Ta<sub>3</sub>ZrW<sub>2</sub>C<sub>3</sub> in No. 156 by MACE-MPA-0 (machine-learned potential) → softest optical mode frequency at q = 0 (negative if unstable) 38.10 cm^-1
LiBa<sub>2</sub>AgP<sub>2</sub> in No. 187 by SOGGA11 → softest optical mode frequency at q = 0 (negative if unstable) -370.1 cm^-1
Rb2Se5 in C2/m by PET-MAD-S 1.6 (machine-learned potential) → softest optical mode frequency at q = 0 (negative if unstable) 44.38 cm^-1
K<sub>2</sub>CuAgHf<sub>2</sub>Se<sub>6</sub> in No. 38 by SevenNet-0 (machine-learned potential) → softest optical mode frequency at q = 0 (negative if unstable) 27.20 cm^-1
CdGeTeO<sub>6</sub> in No. 149 by SevenNet-l3i5 (machine-learned potential) → softest optical mode frequency at q = 0 (negative if unstable) 111.4 cm^-1
WSn3S4Se4 in R3m by SevenNet-l3i5 (machine-learned potential) → softest optical mode frequency at q = 0 (negative if unstable) 43.25 cm^-1
B2 RuGa in No. 221, (001) in-plane biaxial strain of +1.5% by PET-OMAD-S (machine-learned potential) → softest optical mode frequency at q = 0 (negative if unstable) 209.6 cm^-1
In3GaP4 in Amm2, +2.25% biaxial strain in the (001) plane by r²SCAN → softest optical mode frequency at q = 0 (negative if unstable) 56.01 cm^-1